Simulation summary

WC run on AlGaCuPt in F4̄3m finished: D(E) averaged from about 0.2 eV below to about 0.2 eV above E_F = 0.243 states/eV per atom, average electron speed at the Fermi level = 10.55 10⁵ m/s
mBJ run on TiZr3S4Se4 in P3m1 finished: calculated direct gap E_g,dir = 0.847 eV
r2SCAN run on Cu₃Zr₅ in P4/mmm, +1% (001) biaxial strain finished: D(E) averaged from about 0.2 eV below to about 0.2 eV above E_F = 0.839 states/eV per atom, E_strain = 1.588 meV atom⁻¹, half-trace of the in-plane stress tensor (compression negative) = 1.268 GPa
r2SCAN run on BeHgGe2P4 in Aem2 (remark: doubtful) finished: CBM effective mass = 0.28 m0